First-principles data

Q: What does optB88-vdW//r2SCAN+rVV10 give for the reaction RuEt(CO)2* + H2 → RuH(CO)2* + C2H6 (with further changes of bonds) on Si(100)-(2×1), with one H on each dimer atom, carrying the product of Si-H* + RuCpEt(CO)2 → Si-RuEt(CO)2* + CpH (1.18 nm² surface unit cell) (remark: not checked against measurements; a lower path may exist; includes a rearrangement of the surface)?
A: The ΔE‡ (from the adsorbed state) is 0.82 eV.